crystal; space group; theory; result
SnCaLi2Br6; R3, rhombohedral; HSE06; calculated E_gap 4.04 eV
Rb2La2US6; C2/m; r²SCAN+rVV10; calculated E_gap 0.97 eV
UPtNaS3; Cmcm, orthorhombic; r2SCAN; "principal component of the electric field gradient at the sodium site 0.58 ×10²¹ V/m²; electric field gradient asymmetry η at the sodium nucleus 0.60; magnitude of the Na quadrupole coupling constant 1.46 MHz; highest ν_NQR(Na) 0.775 MHz"
Ra2NiSb2; C2/m; r²SCAN+rVV10; "imaginary part of the interband dielectric function at 3 eV 7.6; imaginary part of the interband dielectric function at 5 eV 6.5"
Ir3NiB3; R-3, rhombohedral; r2SCAN; "imaginary part of the interband dielectric function at 0.5 eV 80; imaginary part of the interband dielectric function at 0.75 eV 70; imaginary part of the interband dielectric function at 1 eV 53; imaginary part of the interband dielectric function at 1.25 eV 34; imaginary part of the interband dielectric function at 1.5 eV 26; imaginary part of the interband dielectric function at 2 eV 20"
BiSc6Sb5; C2/m, monoclinic; r²SCAN+rVV10; "small-sphere absorption in water over the 400–700 nm range 12 μm²/μm³; small-sphere absorption in water over the 700–1350 nm range 4.3 μm²/μm³"
V2NbKO8; Pnma, orthorhombic; r2SCAN; "principal component of the electric field gradient at the potassium site 1.12 ×10²¹ V/m²; electric field gradient asymmetry η at the potassium nucleus 0.74; magnitude of the K quadrupole coupling constant 1.64 MHz; highest ν_NQR(K) 0.891 MHz; principal component of the electric field gradient at the niobium site -1.95 ×10²¹ V/m²; electric field gradient asymmetry η at the niobium nucleus 0.66"
TaC2H6TeCl5; Cmc21, orthorhombic; r²SCAN+rVV10; "me* (DOS) 13 mₑ; electron effective density of states (Nc) at 300 K 1.2e+21 cm⁻³; ΔE to next CB 0.00 eV; effective hole mass 1.9 mₑ; hole DOS effective mass 3.7 mₑ; effective density of states in the valence band at 300 K 1.8e+20 cm⁻³"